Computed values

[HSEsol] In3PAs2 (C2221, No. 20), (110) surface, film thickness 17.1 Å: electron affinity = 3.88 eV
[PBEsol] Al3In2As4Sb (R3m, No. 160), (11-20) surface, film thickness 8.4 Å: mean distance to the nearest neighbour = 2.503 Å, distance between the film's outermost nuclei = 7.307 Å, shortest distance between two atoms = 2.431 Å
[PBEsol] NiAs-type BiNi, (11-20) surface, film thickness 8.2 Å: density of states within about 0.4 eV of the Fermi level = 0.679 states/eV per atom
[PBE] corundum-type Ti2O3 (R-3c), neutral Ti vacancy, 40-atom cell: mean outward shift of the defect site's first shell of neighbours = 0.130 Å, largest shift of a host atom = 0.175 Å
[r2SCAN] Ga2Sc2Mg (P4/mbm, No. 127), (100) surface, film thickness 3.6 Å: mean distance to the nearest neighbour = 2.766 Å, distance between the film's outermost nuclei = 2.079 Å, shortest distance between two atoms = 2.757 Å
[SCAN] BN, neutral N_B in a sheet, 32-atom simulation cell: electron affinity = 0.94 eV
[HSE06@PBE] MoSe2, ultrathin sheet: calculated band gap = 1.93 eV
[LDA (VWN)] TaCu3Te2Se2 (Cmm2, No. 35): calculated band gap = 1.09 eV